Formula & Symmetry & Theory & Formation enthalpy [eV/atom] \\
\hline
ZnAlNOF$_{6}$ & P3 & r²SCAN+D3 & -2.44 \\